DFT results

According to rev-vdW-DF2, Sb3ScSe4Te2 [Cm, #8] (-2% [010] uniaxial strain) has a harmonic mean of the directional hole effective masses of 0.364 m_e, an E_strain of 2.398 meV per atom and a uniaxial stress σ (positive in tension) of -1.331 GPa.
At the PET-OMat-S (machine-learned potential) level, Ag2CuInS4 [Ama2] shows an E_f of -0.21 eV atom⁻¹.